Simulation summary

formula & symmetry & theory & volume [Å^3/atom] \\
\hline
hexagonal Zn4KAsTe3 & P63mc & DFT (r2SCAN) & 27.2 \\
orthorhombic ZnSiAs2 & Pna21 & hybrid DFT (HSE06) & 21.7 \\